DFT results

Formula & Symmetry & System & Theory & Remark & Result & lab value \\
\hline
Li4Ni3Sn(PO4)4 & Pm & - & r2SCAN+U & the magnetic order is undecided & net spin moment 0.07 Bohr magnetons per atom & - \\
ScAlO3 perovskite & Pnma & - & r2SCAN+rVV10 & - & G-modulus 134 GPa; Young's modulus (Y) 338 GPa & shear modulus 140 GPa (perovskite, isotropic aggregate value) \\
CsBiCdTe3 & Cmcm & - & r2SCAN+rVV10 & - & ρ 6.14 g/cm^3; energy above the convex hull of competing phases -3 meV per atom; cohesive energy (E$_{coh}$) 2.70 eV atom⁻¹ & - \\
Ba$_{3}$Sr$_{3}$Sb$_{2}$N$_{2}$ & P6$_{3}$/mmc & - & HSE06 & - & calculated min. direct gap 1.38 eV; calculated band gap with SOC 1.28 eV & - \\
CaLa$_{3}$Te$_{4}$ & Cmmm & - & r2SCAN+rVV10 & - & formation energy from the elements -1.84 eV atom⁻¹ & - \\
Hf2AgN & P6_3/mmc, no. 194 & V_N⁰ defect & r²SCAN & - & change in total supercell magnetisation on introducing a vacancy 0.00 Bohr magnetons & - \\
RbLaFe$_{4}$As$_{4}$ & P4/mmm & - & r²SCAN & - & formation energy from the elements -0.56 eV atom⁻¹ & - \\
InNb$_{3}$O$_{9}$ & P2$_{1}$ & - & DD-r2SCANH with spin-orbit coupling & - & calculated band-gap energy 4.83 eV & - \\
2H-gallium arsenide & - & - & r²SCAN & - & calculated band-gap energy 0.97 eV & GaAs (phase not stated): band gap 1.43 eV (E0 gap) \\
ZnTe (zinc telluride) & P6$_{3}$mc & - & HSE06 & - & calculated min. direct gap 2.34 eV & ZnTe (cubic, F-43m): band gap 2.26 eV (300 K) \\
NiPd$_{2}$Te$_{2}$ & Ibam & (010) surface plane & RPBE & on (010), next to Pd & dissociative adsorption barrier of gas-phase H$_{2}$ (RPBE) 1.69 eV; E$_{TS}$ for H$_{2}$ dissociation in RPBE 1.69 eV; E$_{ads}$(dissociated H$_{2}$, adjacent fragments, RPBE) 1.60 eV & - \\
NbSn$_{2}$ & P6$_{2}$22 & (11-21) surface plane & r²SCAN & - & work function Φ 4.22 eV & - \\
NbGe & P2$_{1}$3 & - & r²SCAN & - & ρλ product 17.1 10⁻¹⁶ Ω m²; ρλ figure of merit along the optimum axis 17.1 10⁻¹⁶ Ω m²; worst-axis ρλ product 17.1 10⁻¹⁶ Ω m²; spin polarization P of the electric current (P < 0 for minority spin) 0.00 % & - \\
Ti3Ta2MoB4 & Amm2 & - & r²SCAN & - & net spin moment 0.00 Bohr magnetons per atom & - \\
Cu$_{2}$RhO$_{5}$ & C2/c & (31-4) surface plane & r²SCAN & - & surface energy γ 1.04 J m⁻² & - \\
Sr2AlNbO6 & Fm-3m & - & G0W0 with the Bethe-Salpeter equation (from r2SCAN) & - & calculated G0W0+BSE optical gap 4.28 eV; G0W0-BSE energy of the first direct exciton 4.28 eV; calculated binding energy of the exciton associated with the optical gap 0.84 eV & - \\
Zr$_{2}$IrAl$_{3}$ & P6$_{3}$/mmc & - & PBEsol & - & mean atomic volume 16.7 A^3/atom & - \\
Ni$_{2}$Si$_{3}$ & P6$_{3}$/mmc & hydrogen interstitial & r²SCAN & - & H binding energy (one added atom) -0.90 eV; change in cell volume induced by one extra hydrogen atom 4.8 Å^3; total magnetic moment of the cell with one extra H atom relative to the pristine cell 0.00 Bohr magnetons & - \\
Li$_{2}$Pt$_{3}$B & P4$_{3}$32 & (110) surface plane & r²SCAN & - & work function Φ 3.91 eV & - \\
NaNdPt$_{4}$ & F-43m & - & r2SCAN+rVV10 & - & ρ 14.34 g/cm^3; energy above the convex hull of competing phases -50 meV per atom; total DOS at the Fermi energy 0.78 per eV per atom & - \\
BaTaO2N & P4/mmm & - & HSE06 & - & calculated min. direct gap 1.54 eV; calculated band gap with SOC 1.43 eV & BaTaO2N (perovskite, Pm-3m): optical gap 1.9 eV (powder, 298 K, diffuse reflectance onset) \\
Ti5N2 & C2/c & - & LDA & - & ρ 5.08 g/cm^3; energy above the convex hull of competing phases 38 meV per atom; total DOS at the Fermi energy 0.58 per eV per atom & - \\
Sr$_{3}$Mg$_{16}$ & P6$_{3}$/mmc & (10-11) surface plane & r²SCAN & - & surface energy γ 0.70 J m⁻² & - \\
CrB$_{2}$ (chromium diboride) & Immm & NM calculation & r²SCAN & - & ρ 5.48 g/cm^3; cohesive energy (E$_{coh}$) 5.52 eV atom⁻¹; total DOS at the Fermi energy 0.753 per eV per atom & CrB2 (P6/mmm): density 5.2 g/cm³ \\